Computed values

Within optB88-vdW//rev-vdW-DF2, the surface dissociation step CN(ad) → C(ad) + N(ad) on CoAl(110), Al/Co termination (remark: not checked against measurements) is found to have a ΔEr (each adsorbed species calculated separately) of 0.12 eV.

Within r²SCAN+rVV10//rev-vdW-DF2, the reaction BH2OC(CH3)(CHC(CH3)(O))* → acac* + BH2* on Rh(211) (acac: acetylacetonate) (remark: not checked against measurements; the slab's lower magnetic state isn't used) is found to have a ΔEr (each adsorbed species calculated separately) of 0.04 eV.

Within r²SCAN+rVV10//rev-vdW-DF2, the reaction W(C6H6)2* + O* → W(cyclo[CCHCHCHCHCH])(C6H6)* + OH* on W(110) (remark: this method puts whole depositions too far uphill) is found to have a ΔEr (each adsorbed species calculated separately) of -3.76 eV.

The reaction HfCl4 → HfCl3* + Cl* at a full inhibitor layer of pyrrole (bound by pyrrole → C4H4N* + ½ H2; 4.0 per nm²), less one molecule per cell, on clean (111) facet of Cu (1.48 nm² surface unit cell) was studied in optB88-vdW//r²SCAN+rVV10 (remark: not checked against measurements; the inhibitors move aside, over an unknown barrier), where its E(adsorbed products) − E(separated reactants) equals -1.36 eV.

Within optB88-vdW//rev-vdW-DF2, the elementary step Mo(C6H6)* + * → Mo* + C6H6* on Mo(110) (remark: this method puts whole depositions too far uphill) is found to have a ΔEr (each adsorbed species calculated separately) of -0.05 eV.

The reaction O-H* + Si3H8 → O-SiH2(SiH3)* + SiH4 on non-crystalline Al2O3 with 7.2 surface OH groups per square nanometer (1.11 nm² surface unit cell) was studied in ωB97M-V//r²SCAN+rVV10 (remark: not checked against measurements; one patch of a glass that a learned potential made; other bonds change too; the slab has a lower form), where its E(adsorbed products) − E(separated reactants) equals -1.83 eV, its net reaction energy with reactants and products at infinite separation equals -1.46 eV and its by-product desorption energy equals 0.37 eV.

The etch step *RuCl2 + *Cl → RuCl3(g) (the Ru is an adatom, and takes Cl from the terrace) on Ru(0001) with 4.0 Cl per nm² on its terrace (1.01 nm² cell) was studied in r²SCAN+rVV10 (remark: not checked against measurements; a structure isn't fully relaxed), where its energy of reaction forming the adsorbed product, lowest-energy structure found equals 0.98 eV.

The reaction [C6H6N]* + TiCl4 → Cl* + [C6H6N]TiCl3 at a full inhibitor layer of aniline (bound by aniline + OH* → C6H6N* + H2O; 2.7 per nm²) on non-crystalline TiO2 with 4.1 surface OH groups per square nanometer (1.46 nm² surface unit cell) was studied in HSE06-D3(BJ)//r²SCAN+rVV10 (remark: not checked against measurements; in the adsorbed product the ligand only bridges to the surface; one patch of a glass that a learned potential made), where its E(adsorbed products) − E(separated reactants) equals -1.31 eV.